r2SCAN+rVV10//rev-vdW-DF2 predicts that the reaction CH3CH2CH2CH3* → CH3CH2CH2CH2* + H* on Al/Sc-terminated Al3Sc(111) (remark: not checked against measurements) has a ΔE_rxn (species adsorbed separately) of -0.02 eV. PBEsol + defect scattering theory gives an Al vacancy defect in orthorhombic Al2Ti (Cmmm) (the 4j Al site, with the a axis shorter than b) (remark: not checked against measurements) a direction-averaged residual resistivity per atomic percent in the dilute limit of 25.8 μΩ cm per at.%. r2SCAN gives interstitial H in amorphous In-Zn oxide (In:Zn = 2:1) (168-atom sample no. 1) (remark: a learned potential made the glass; the activation energy is too high, to judge by measurements) a long-range Em from the lowest-energy site in the +1 charge state of 1.25 eV. r2SCAN with a full core hole predicts that an O atom (of a hydroxyl; neighbours Ga at 1.97 Å (which has 4 O), Zn at 2.00 Å (4 O), Zn at 2.08 Å (4 O); H at 1.013 Å; 1.01 Å from the defect) at interstitial H (charge +1; as a hydroxyl; nearest metals Ga at 2.5 Å, Zn at 2.6 Å, Zn at 2.6 Å, Zn at 2.7 Å and Zn at 2.7 Å) in amorphous In-Ga-Zn oxide (In:Ga:Zn = 1:3:2) (1 eV broadening, energy scale calibrated to ZnO's measured peak) (remark: not checked against measurements; a learned potential made the glass) has an O K-edge XANES peak height (absolute cross section, peak 1 of 2) of 1.07 Mb and a σ_abs at O K-edge peak 2 of 2 of 1.33 Mb. HSE06 predicts that near-interface W_Ga plus F in an a-Al2O3/a-InGaZnO4 stack (0.5 Å into the amorphous InGaZnO4 from interface 1) (remark: one site in one model) has a total spin magnetic moment (q = +1) of 1 Bohr magnetons and a maximum Hirshfeld spin moment on a single atom (W), charge state +1 of 0.74 Bohr magnetons. PBE0-D3(BJ) predicts that the gas-phase reaction ZrCl4(py) → ZrCl4 + pyridine (py: pyridine) (remark: not checked against measurements) has a ΔH_diss(298 K) of the bond of 91.5 kJ/mol and a ΔS of reaction at T = 298 K and p = 1 bar of 152 J/(mol K). HSE06 predicts that chlorine substituting for oxygen in amorphous indium zinc oxide with In:Zn = 1:5 (at an O site originally bonded to Zn at 1.96 Å, Zn at 1.98 Å, Zn at 2.00 Å, In at 2.23 Å) (remark: a learned potential made the glass; not checked against measurements; one site in one model; includes a lasting rearrangement of the glass) has a (−/+) CTL below the CBM of -1.59 eV. r2SCAN gives the Ti-terminated C49 TiSi2(010) / 7 atomic planes of N-terminated rock-salt TiN(111) / Ti-terminated C49 TiSi2(010) junction (listed from the bottom up, matched at 3:5:3 surface cells, strained by up to 2.2%, close-packed rows parallel) (remark: an idealized interface; a lower structure may exist) a perpendicular distance from the topmost atomic plane of TiN to the first atomic plane of the TiSi2 above of 1.26 angstrom, a nearest-neighbour N–Si spacing (minimum) between the TiN and the overlying TiSi2 of 1.77 angstrom, a nearest-neighbour N–Ti spacing (minimum) between the TiN and the overlying TiSi2 of 2.00 angstrom, a nearest-neighbour Ti–Si spacing (minimum) between the TiN and the overlying TiSi2 of 3.01 angstrom and a shortest Ti-Ti distance (between the TiN and the upper TiSi2) of 2.85 Å. r2SCAN+rVV10 gives the reaction Hf(NMe2)4 → Hf(NMe2)3* + NMe2* (Hf(NMe2)4 = tetrakis(dimethylamido)hafnium) at a full inhibitor layer of acetylacetone (enol) (bound by Hacac → C5H7O2* + ½ H2; 2.7 per nm²), less one molecule per cell, on bare cobalt(0001) (1.47 nm² cell) (remark: an unconfirmed saddle; the inhibitors move aside, over an unknown barrier) a reacting Hf···N separation at the transition state of 3.51 angstrom, a reacting Hf···Co separation at the transition state of 4.14 angstrom and a reacting N···Co separation at the transition state of 2.60 angstrom. r2SCAN predicts that Ba-substituted polar orthorhombic ZrO2 with Ba on 3.12% of cation sites and 1.56% of the O sites vacant to compensate it ((001) film at -1% biaxial strain, one quasi-random Zr31BaO63 cell, single domain, axis 1 the long one and 3 along the polarization as counted from fluorite) (remark: not checked against measurements) has an effective d33 of a film clamped by its substrate, along the film normal of -3.02 pm/V. rev-vdW-DF2//r2SCAN+rVV10 predicts that the reaction O-AlMe(OiPr)* + O3 → O-Al(OiPr)(OOOMe)* (oxidant's insertion; following O-H* + AlMe2(OiPr) → O-AlMe(OiPr)* + CH4; the grafted Al is bonded to one O and one OH of the surface) on OH-terminated α-Al2O3(0001) with a bridging-OH coverage of 15.3 per nm² (1.37 nm² cell) (remark: not checked against measurements) has an energy of the product relative to the separated reactants of -3.28 eV and a product energy referenced to the separated reactants, at the energetically preferred site found of -3.39 eV. r2SCAN+rVV10//rev-vdW-DF2 gives tetragonal Nb4N5 (I4/m) (remark: not checked against measurements) a free energy of formation at 200 °C from solid niobium and N2 gas at 1 bar, with harmonic phonons of -1.047 eV atom⁻¹, a free energy of formation at 300 °C from solid niobium and N2 gas at 1 bar, with harmonic phonons of -0.995 eV atom⁻¹ and a free energy of formation at 400 °C from solid niobium and N2 gas at 1 bar, with harmonic phonons of -0.943 eV atom⁻¹. r2SCAN predicts that MgO (Fm-3m) (in shear on (111) along [11-2], other stresses relaxed) (remark: past the first instability in r2SCAN) has a strain normal to the shear plane at 21% shear strain of 3.5 %, a strain normal to the shear plane at 24.5% shear strain of 4.6 %, a strain normal to the shear plane at 28% shear strain of 5.8 %, a strain normal to the shear plane at 31.5% shear strain of 7.0 %, a strain normal to the shear plane at 35% shear strain of 8.3 % and a strain normal to the shear plane at 38.5% shear strain of 9.6 %. r2SCAN gives interstitial La in OH-containing a-SiO2 at one OH group per six Si (charge +1, mean over cells) (remark: the glass is a bond-switching model; a saddle is unconfirmed) a QTAIM charge of La at the transition state of migration of 2.21 e, a net spin moment at the transition state of migration of 0 Bohr magnetons, a d_min(La–X), X = any atom, migration saddle point of 2.08 angstrom and a transition-state strain energy of the glass matrix for migration of 10.21 eV. r2SCAN+rVV10 predicts that SiCl4 on an unpassivated Ge(100) wafer surface, p(2×2) with buckled dimers (coverage 0.78 per nm², reacted: split into SiCl3 (on Ge) and Cl (on Ge), 1 Si-Cl bond opened) (remark: this method missed its lab check; other products may be lower) has an E_ads for reactive adsorption from the gas phase (negative if exothermic) of -1.75 eV. LDA on r2SCAN geometries predicts that 1/2[1-11](011) slip in tetragonal CuAl2 (I4/mcm) (between atomic planes 1.19 Å apart) (remark: not checked against measurements) has an unstable stacking fault energy γ_usf with relaxation only normal to the slip plane of 988 mJ/m². r2SCAN+rVV10 predicts that layered hexagonal (held flat) AlN with Mg on 4.17% of the cation sites and Ti on 4.17% of the cation sites (stress-free, one quasi-random Al44Mg2Ti2N48 cell) (remark: not checked against measurements) has a total energy difference with respect to the wurtzite phase of 175.9 meV per formula unit. r2SCAN predicts that an O vacancy filled by one H in amorphous InGaZnO4 (charge 0, with H bonded to Zn at 1.68 Å, In at 1.98 Å, and 2.41 Å from the nearest O) (remark: a learned potential made the glass) has a net charge on H by Bader partitioning of -0.45 e. scalar-relativistic r2SCAN predicts that an isolated system of one neutral potassium atom and one neutral copper atom (lowest electronic state found, relative to the separate atoms) (remark: not checked against measurements) has an E_int at R = 1.8 Å of 1.195 eV, an E_int at R = 2 Å of -0.236 eV and an E_int at R = 2.2 Å of -1.007 eV. r2SCAN on HSE06 geometries gives substitutional F in cubic C (Fd-3m) (charge -2, spin 1/2, about Cs symmetry, nucleus: C with 4 C at 1.53 to 1.55 Å, 2.33 Å from the atom with the most spin, mean of 2 alike) (remark: in a test radical the isotropic part was over 25% off the all-electron value) a carbon-13 contact hyperfine coupling of 33.7 MHz and a ¹³C anisotropic hyperfine parameter b (A∥ = a + 2b) of 3.22 MHz. r2SCAN+rVV10 gives planar-constrained hexagonal h-Al0.83Sc0.17N with 8.33% of the cations replaced by La (stress-free, one quasi-random Al36Sc8La4N48 cell) an effective coordination number of aluminum of 4.3, an average bond distance of Al to its bonded neighbors of 1.967 angstrom, an effective coordination number of lanthanum of 4.9, an average bond distance of La to its bonded neighbors of 2.336 angstrom, an effective coordination number of scandium of 4.7 and an average bond distance of Sc to its bonded neighbors of 2.110 angstrom. CCSD(T)//PBE0-D3(BJ) predicts that the gas-phase reaction SiCl3(OSiH3) → SiCl2(OSiH3) + Cl has a ΔH_diss(298 K) of the bond of 466.1 kJ/mol. HSE06 on r2SCAN+rVV10 geometries gives a 4-layer stack of GaS in AbbA BccB AbbA BccB stacking (sites lettered from the bottom, anions in capitals) (remark: not checked against measurements) a layer 1 contribution to the CBM (layers counted from the bottom) of 6 %, a layer 2 contribution to the CBM (layers counted from the bottom) of 45 %, a layer 3 contribution to the CBM (layers counted from the bottom) of 39 % and a layer 4 contribution to the CBM (layers counted from the bottom) of 9 %. r2SCAN gives an extra In atom in amorphous Si2N2O (charge +3, mean over cells' lowest sites) (remark: a learned potential made the glass; the guest binds to a flaw of the glass in some cells) an electrons lost by In according to Bader charge analysis of 1.82 e and a net spin moment of 0 Bohr magnetons. RPBE//rev-vdW-DF2 predicts that the elementary step WCl6* + * → WCl5* + Cl* on W(110) (remark: it probably has a faster way to split; the top lies below the separated reactants or products) has an activation barrier relative to the adsorbed reactant of -0.03 eV and a transition-state energy referenced to the vapour-phase reactant of -1.67 eV. scalar-relativistic ωB97M-V predicts that an isolated pair of neutral Br and In atoms (lowest electronic state found, relative to the separate atoms) (remark: not checked against measurements) has an E_int at R = 2.2 Å of -3.248 eV. r2SCAN gives a Zn atom (bonded to 4 O; 3.86 Å from the defect) at interstitial H (charge -1; as a hydroxyl; nearest metals In at 2.5 Å, Zn at 2.7 Å, Zn at 2.7 Å, Zn at 2.7 Å and Zn at 2.7 Å) in a-In–Ga–Zn–O with cation ratio In:Ga:Zn = 1:1:4 (remark: such values missed their lab check; a learned potential made the glass; metals trap two of the electrons, and in HSE06 such forms are almost never as stable as charge +1; includes a lasting rearrangement of the glass) a C_Q(⁶⁷Zn) of 19.8 MHz and an asymmetry parameter η of the electric field gradient tensor of 0.37. HSE06 on r2SCAN geometries predicts that a Zn atom (bonded to 4 O; 3.41 Å from the defect) at interstitial H (charge -1; as H on metal; nearest metals In at 1.7 Å, Zn at 2.8 Å, In at 3.1 Å, Ga at 3.2 Å and Ga at 3.2 Å) in a-In–Ga–Zn–O with cation ratio In:Ga:Zn = 3:2:1 (remark: such values missed their lab check; a learned potential made the glass; usually not the lowest form at this charge) has a C_Q(⁶⁷Zn) of 23.0 MHz. DD-PBE0 gives interstitial H in non-crystalline In-Ga oxide of metal ratio In:Ga = 1:2 (180-atom sample no. 8) (remark: a learned potential made the glass; not checked against measurements) an Ec − E(+1/-1) between the ground-state sites of the two charge states (q = -1: hydride only) of -0.46 eV and a +1/-1 transition level depth below the conduction band edge, from the global-minimum site of each charge state of -0.08 eV. LDA on r2SCAN+rVV10 geometries predicts that zirconium substituted on the hafnium site at the 180° domain wall on (110) in ferroelectric Pca2_1 Hf0.5Zr0.5O2 (with the tetragonal pattern reversed and the polar layers in register, cations ordered in planes that alternate along c, charge 0, defect at (0.5, 0.5, 0) of the non-polar parent's cell, one defect per 74 Å² of wall, wall moving with oxygen crossing the cation plane) (remark: not checked against measurements; depends on the cell's width) has a migration barrier for the domain-wall step through the defect, easier direction of 0.244 eV, a migration barrier for the domain-wall step through the defect, harder direction of 0.275 eV, a highest overall energy barrier for domain-wall motion past the defect in the easier direction of 0.281 eV, a highest overall energy barrier for domain-wall motion past the defect in the harder direction of 0.282 eV and a barrier to domain-wall motion in the defect-free reference, same wall area of 0.257 eV. r2SCAN-D4//ωB97X-D3(BJ) predicts that the gas-phase dissociative electron attachment e⁻ + SnCl3(NEtMe) → SnCl2(NEtMe)⁻ + Cl (remark: not checked against measurements) has a 0 K thermochemical threshold energy of 0.25 eV. harmonic transition-state theory on optB88-vdW//rev-vdW-DF2 gives Ru(CH2CHCHCH2)* + O* -> Ru* + CH2CHCHCH2O* on ruthenium(10-11) (remark: the same calculation in rev-vdW-DF2 missed its lab check on barriers; only an estimate, as no saddle converged) a log10 of the forward rate coefficient in s⁻¹ per surface site at 200 °C, for unit coverages of the reactants of -6.9, a log10 of the forward rate coefficient in s⁻¹ per surface site at 300 °C, for unit coverages of the reactants of -3.4, a log10 of the forward rate coefficient in s⁻¹ per surface site at 400 °C, for unit coverages of the reactants of -1.0 and a log10(k_rev/s⁻¹) at 300 °C, per site at unit coverages of 3.9.